A surface Zn atom (bonded to 3 O, and to O of the adsorbate; 1.6 Å below the adsorbate-free surface's top heavy atom) beside reacted HCOOH (split into CHO2 (on In and Zn) and H (on O)) on bare a-InGaZnO4 (coverage 0.86 per nm²) was studied in HSE06 ΔSCF on r2SCAN+rVV10 geometries (remark: its lab check passed, but had no case like this; one small patch, and a learned potential made the glass; other products may be lower), where its Zn 2p3/2 core-level shift with respect to the substrate line equals 0.50 eV.

A surface Zn atom (bonded to 4 O, and to O of the adsorbate; 1.1 Å below the adsorbate-free surface's top heavy atom) beside intact adsorbed MoO2Cl2 on hydroxyl-terminated wurtzite ZnO(0001) with bridging OH at a surface density of 5.6 nm⁻² (coverage 0.92 per nm²) was studied in HSE06 ΔSCF on r2SCAN+rVV10 geometries (remark: its lab check passed, but had no case like this; the slab has an unscreened polarization field; partly dissociated, with a bond stretched by over 18%; the slab's own field lowers the top's lines by roughly 0.2 eV against the substrate's; a bond of the surface opens), where its Zn 2p3/2 core-level shift with respect to the substrate line equals 0.13 eV.